Formula	Space group	Method	Heat of formation [eV atom⁻¹]	lab value
Ba(ClO4)2	Fddd	r2SCAN+rVV10	-0.8	Ba(ClO4)2 (phase not stated): formation enthalpy = -806.7 kJ/mol (298 K)
CuMgO2	C2/m	r2SCAN meta-GGA	-1.8	-
KCu2NbSe4	Ama2	r2SCAN meta-GGA	-0.9	-
L12 HoAl3	-	r2SCAN meta-GGA	-0.5	-
Hf3Zr2Si4	P21/c	r2SCAN meta-GGA	-0.9	-
Ag7Zr6F31	R-3	PBE0	-3.1	-
gudmundite (FeSbS)	-	r2SCAN+rVV10	-0.3	-
Ag3Mg2SbO6	R-3c	r2SCAN meta-GGA	-1.6	-